At the r2SCAN meta-GGA level, MgInCr$_4$Se$_8$ (F$\bar{4}$3m, No. 216) (calculated at 300 K) shows a median mean free path (MFP) of heat-conducting phonons of 85 nm, a median group velocity of heat-carrying phonons of 2.3 km s⁻¹ and a τ$_{median}$ of heat-conducting phonons of 32 ps.

At the r2SCAN meta-GGA level, BaTm$_2$ZnO$_5$ (Pnma, No. 62) (calculated at 600 K) shows a median mean free path (MFP) of heat-conducting phonons of 22 nm, a median group velocity of heat-carrying phonons of 2.8 km s⁻¹ and a τ$_{median}$ of heat-conducting phonons of 6.7 ps.

At the r2SCAN+rVV10 level, YInSe3 (P3m1) (at 600 K) shows a median mean free path (MFP) of heat-conducting phonons of 18 nm, a median group velocity of heat-carrying phonons of 1.7 km s⁻¹ and a τ$_{median}$ of heat-conducting phonons of 9.8 ps.

According to r2SCAN+rVV10, Rb$_2$MnS$_2$ (Ibam, No. 72) (calculated at 300 K) has a median mean free path (MFP) of heat-conducting phonons of 17 nm, a median group velocity of heat-carrying phonons of 1.8 km s⁻¹ and a τ$_{median}$ of heat-conducting phonons of 7.7 ps.

According to r2SCAN+rVV10, SnS2 (R-3m) (at 300 K) has a median mean free path (MFP) of heat-conducting phonons of 47 nm, a median group velocity of heat-carrying phonons of 3.1 km s⁻¹ and a τ$_{median}$ of heat-conducting phonons of 15 ps.

According to r2SCAN meta-GGA, ScZr$_3$F$_{15}$ (R$\bar{3}$c, No. 167) (calculated at 600 K) has a median mean free path (MFP) of heat-conducting phonons of 3.1 nm, a median group velocity of heat-carrying phonons of 2.7 km s⁻¹ and a τ$_{median}$ of heat-conducting phonons of 1.0 ps.

According to r2SCAN meta-GGA, La$_2$MgPdO$_6$ (R$\bar{3}$, No. 148) (calculated at 300 K) has a median mean free path (MFP) of heat-conducting phonons of 1.7 nm, a median group velocity of heat-carrying phonons of 2.1 km s⁻¹ and a τ$_{median}$ of heat-conducting phonons of 0.97 ps.

At the r2SCAN meta-GGA level, scheelite gadolinium vanadate (calculated at 300 K) shows a median mean free path (MFP) of heat-conducting phonons of 31 nm, a median group velocity of heat-carrying phonons of 2.9 km s⁻¹ and a τ$_{median}$ of heat-conducting phonons of 9.0 ps.